Sn₂Ge₃Se₃Te₂ in R3̄m, rhombohedral / HSE06 / computed bandgap energy: 0.19 eV
KBrCl₆ in C2/m, monoclinic, +4.5% shear strain between [100] and [010] / HSE06 (remark: doubtful: the step to a band edge, which was taken from another method's bands, may not hold here) / computed bandgap energy: 3.11 eV
Rb₂Ag₆SnGe in R3m, rhombohedral / r2SCAN / computed bandgap energy: 0.00 eV
hafnium silicate in Cmmm, orthorhombic, -2.4% biaxial strain in the (010) plane / HSE06 / computed bandgap energy: 3.67 eV; vs lab value: unstrained HfSiO4 (amorphous): band gap 6.0 eV
Nb₂Co₈NiTa in P3m1, trigonal / r2SCAN / computed bandgap energy: 0.00 eV
Co₂Pt₄AuNi in P4mm, tetragonal / HSE06 / computed bandgap energy: 0.00 eV
Li₂TlICl₂ in I4̄2m, tetragonal / HSE06 / computed bandgap energy: 3.95 eV
AgScTe₂ in I4̄2d, tetragonal / HSE06 / computed bandgap energy: 2.19 eV